{"compound": "Rh3IrAl4", "space_group": "P4/mmm", "method": "AM05", "density of states within about 0.2 eV of the Fermi level [states/eV per atom]": 0.290}